Calculations on the complex formed by a carbon-site vacancy and a phosphorus atom occupying a silicon lattice site in beta-SiC (3C polytype, charge +2, spin 1/2, about C3v symmetry, nucleus: Si with 3 C at 1.84 to 1.86 Å, 3.27 Å from the atom with the most spin, mean of 3 alike) with DFT-HSE06 (remark: the isotropic part lacks core polarization) yield a weakest principal silicon-29 hyperfine coupling of -28.7 MHz, an intermediate-magnitude principal value of the ²⁹Si hyperfine tensor of -30.1 MHz and a largest-magnitude principal value of the ²⁹Si hyperfine tensor of -53.1 MHz.
With DFT-HSE06, we obtain for an osmium atom occupying a silicon lattice site in beta-Si₃N₄ (charge -1, spin 1/2, about Cs symmetry, nucleus: Si with 4 N at 1.67 to 1.73 Å, 3.15 Å from the atom with the most spin) (remark: the isotropic part lacks core polarization) a weakest principal silicon-29 hyperfine coupling of -9.91 MHz, an intermediate-magnitude principal value of the ²⁹Si hyperfine tensor of -10.4 MHz and a largest-magnitude principal value of the ²⁹Si hyperfine tensor of -14.4 MHz.
With DFT-HSE06, we obtain for interstitial Ca in diamond cubic Si (Fd-3m) (charge 0, spin 1, about C3v symmetry, nucleus: Si with 4 Si at 2.34 to 2.49 Å and 1 Ca at 2.82 Å, 2.82 Å from the atom with the most spin, mean of 3 alike) (remark: probably depends on the cell's size; the isotropic part lacks core polarization) a weakest principal silicon-29 hyperfine coupling of 0.36 MHz, an intermediate-magnitude principal value of the ²⁹Si hyperfine tensor of 2.47 MHz and a largest-magnitude principal value of the ²⁹Si hyperfine tensor of 3.64 MHz.